DFT results

polar o-ZrO2 with 6.25% of the cations replaced by Si, (001) film at -3% biaxial strain, one quasi-random Zr30Si2O64 cell / r2SCAN+rVV10 / effective coordination number of Si: 4.6 / mean bond length of Si: 1.739 Å / effective coordination number of Zr: 6.6 / mean bond length of Zr: 2.123 Å / effective coordination number of O: 3.1 / mean bond length of O: 2.072 Å